formula  system  functional  remark  result
2×1 reconstruction of the clean Si(001) surface  reaction SnH4(g) → SnH3* + H* (dissociative adsorption) at neighbouring atoms of two dimers in one row (bare Si and bare Si), A = 2.36 nm² per surface cell  HSE06-D3(BJ)//r2SCAN+rVV10  r2SCAN+rVV10 missed its lab check on barriers; a barrierless path may exist; a state with two lone dangling bonds may have a lower, spin-polarized form  surface reaction barrier from the adsorbed reactant, E_act 0.14 eV; ΔE‡ measured from the infinitely separated reactants -0.68 eV; energy barrier of the reverse step 1.82 eV
α-cristobalite SiO2(101) with 4.9 single silanols per nm²  reaction Hf-O-H* + Hf(NMe2)4 → Hf-O-Hf(NMe2)3* + HNMe2 (next cycle's ligand exchange; following O-H* + HfCl4 → O-HfCl3* + HCl and then O-HfCl3* + H2O → O-HfCl2(OH)* + HCl and then O-HfCl2(OH)* + H2O → O-HfCl(OH)2* + HCl and then O-HfCl(OH)2* + H2O → O-Hf(OH)3* + HCl; the grafted Hf is bonded to one O and one OH of the surface), 1.63 nm² cell  rev-vdW-DF2//r2SCAN+rVV10  r2SCAN+rVV10 missed its lab check on barriers; a lower path may exist; other bonds change too  surface reaction barrier from the adsorbed reactant, E_act 0.23 eV; ΔE‡ measured from the infinitely separated reactants -1.60 eV; E_a,rev (from adsorbed products) 1.04 eV; energetic span δE, max(E_j − E_i) with state j after state i, desorption included 1.28 eV